Calculated properties

monoclinic InAl2Sb3 (Cc), Pm_{In} center, growth conditions giving the lowest defect formation energy by r2SCAN+rVV10 with HSE06 band edges => defect formation energy E^f for a mid-gap Fermi level 2.33 eV